Simulation summary

| formula | space group | functional | mean interband ε2 from 800 to 2500 nm |
|---|---|---|---|
| MoNiGe | Pnma | DFT (r2SCAN) | 42 |
| NbCrSi4 | C2/m, #12 | DFT (r2SCAN) | 15 |
| ScPd2Cu2 | C2/m, #12 | DFT (r2SCAN) | 27 |
| CuAu6Al | Cmmm | DFT (r2SCAN) | 40 |
| Mg4Zn3 | P63/m, #176 | DFT (r2SCAN) | 79 |
| Nb4SnSiC2 | P-6m2, #187 | DFT (r2SCAN) | 40 |
| Ba2Zn3Ga4Al | P-4m2, #115 | DFT (r2SCAN) | 23 |
| Sc8Te | I4/mmm | DFT (r2SCAN) | 36 |
| CuAu4 | C2/m, #12 | DFT (r2SCAN) | 10 |
| Sc3Ru3BP2 | P-62m, #189 | DFT (r2SCAN) | 19 |
| Ti5Re4Ga | P4/mmm, #123 | DFT (r2SCAN) | 33 |
| Ta2RuPd | P4/mmm, #123 | DFT (r2SCAN) | 46 |